First-principles data

When K1 Na1 S2 Zn1 [C2/c] is calculated with hybrid DFT (HSE06), the B<sub>0</sub> is 29 GPa.
When BaBO3 [P1] is calculated with HISS, the calculated E<sub>g</sub> (direct) is 6.531 eV.
When As1 Hg1 I3 Zn2 [Pm] is calculated with DFT (LDA), the lowest optical phonon frequency at Γ (imaginary shown as negative) is 24.21 cm⁻¹.
When zinc-blende gallium arsenide (+1.5% uniaxial deformation along [001]) is calculated with r2SCANh, the calculated VBM–CBM gap is 1.35 eV. Experiment gives unstrained GaAs (F-43m) a band gap of 1.43 eV (bulk).
When ordered Ba<sub>0.5</sub>Ca<sub>0.5</sub>AuAg [P-3m1] (external pressure of 4 GPa) is calculated with DFT (r2SCAN), the V/N is 24.0 A^3/atom.
We ran HISS on Co4 Ir1 Sc1 [F-43m] and found that its net spin moment is 1.20 μB per atom.
When InAl2P3 [P3m1] (at 2 GPa) is calculated with DFT (r2SCAN), the a is 3.936 Å, the unit-cell edge length c is 9.668 Å, the D<sub>calc</sub> is 3.350 g/cm3, the mean nearest-neighbor separation is 2.373 Å, the shortest P–neighbor distance in the first coordination shell is 2.334 Å and the maximum first-shell bond length around phosphorus is 2.532 Å.
When Ag1 Al1 O4 Si1 [I-4] is calculated with DFT (r2SCAN), the V/N is 13.6 A^3/atom.
When ordered Hf<sub>0.75</sub>Zr<sub>0.25</sub>VGe [I4mm] is calculated with PET-OMat-S (machine-learned potential), the Voigt–Reuss–Hill shear modulus is 57.83 GPa, the VRH Young's modulus is 154.0 GPa, the largest normal-mode wavenumber at the simulation cell's Brillouin-zone center is 296.9 cm⁻¹, the alloy formation enthalpy from the P4/nmm parent compounds HfVGe and ZrVGe is 0.430 meV per atom, the ν<sub>VRH</sub> is 0.332 and the longitudinal sound speed in the polycrystalline material is 4.975 km/s.
When ordered Zn<sub>0.5</sub>Hg<sub>0.5</sub>Te [P3m1] (ε<sub>biax</sub> = +3% in the (11-20) plane, all other strains zero) is calculated with M08-SO, the calculated VBM–CBM gap is 1.83 eV.
We ran DFT (r2SCAN) on Ca2Zn3CdSe4Te2 [P1] and found that its calculated VBM–CBM gap is 1.80 eV.
We ran PET-MAD-S 1.6 (machine-learned potential) on Cs1 F4 K1 O2 W1 [Cm] and found that its B<sub>0</sub> is 18 GPa.
When Cu1 Ni1 Pd1 Si1 [I-4m2] is calculated with TPSS, the V/N is 12.1 A^3/atom.
When Br6 Ti1 Tl2 [C2/m] is calculated with DFT (r2SCAN), the electron effective mass m* is 1.85 m_0.
When Cl4 In2 K1 Tl1 [P2/m] is calculated with DFT-PBEsol, the calculated VBM–CBM gap is 1.73 eV.
We ran N12 on Bi1 O6 Sc1 Sr2 [R-3] and found that its electron effective mass m* is 0.65 m_0.
We ran DSH on Al1 K3 P2 [Ibam] (biaxially strained by +0.8% in the (001) plane) and found that its calculated VBM–CBM gap is 1.99 eV.
We ran DFT-PBEsol on FeO<sub>2</sub> (iron dioxide) [P4<sub>2</sub>nm] (+0.8% uniaxial deformation along [100]) and found that its net spin moment is 0.00 μB per atom.
When Cl1 Na1 O2 [C2/c] is calculated with hybrid DFT (HSE06), the lowest optical phonon frequency at Γ (imaginary shown as negative) is 72.74 cm⁻¹.
We ran HISS+SOC on Cu1 In1 Pt2 [Pmmm] (remark: doubtful: it includes the strain energy of another functional's geometry) and found that its ΔE relative to I4/mmm is 61.95 meV per atom.
We ran DFT (r2SCAN) on Ca2 Ge1 O10 Pb1 Zr2 [P1] (remark: doubtful) and found that its hole conductivity effective mass (directional harmonic mean) is 3.093 m_0.
We ran DFT (r2SCAN) on As2 Ba1 Cu2 [P4/nmm] (under +3.6% shear between [001] and [100]) (remark: without LO-TO splitting) and found that its top zone-centre optical mode is 192 cm⁻¹.
When XA-type Fe<sub>2</sub>CoSi is calculated with HISS (remark: doubtful: the run may have ended in a false, metastable or unconverged electronic or spin state; without LO-TO splitting), the top zone-centre optical mode is 306 cm⁻¹.
We ran HSE06+D3(BJ) on Pt1 S2 Se2 Sn1 [P-3m1] and found that its formation energy per atom is -0.53 eV/atom.